Calculations on gaseous BiF3 (name: bismuth trifluoride) with binary-encounter-Bethe (BEB) theory on G0W0 levels//ωB97X-D3(BJ) (remark: not checked against measurements) yield a total electron ionization cross section at 15 eV of 0.186 Å², a total electron ionization cross section at 20 eV of 1.54 Å², a total electron ionization cross section at 30 eV of 3.85 Å², a total electron ionization cross section at 50 eV of 6.18 Å², a total electron ionization cross section at 70 eV of 7.07 Å² and a total electron ionization cross section at 100 eV of 7.39 Å².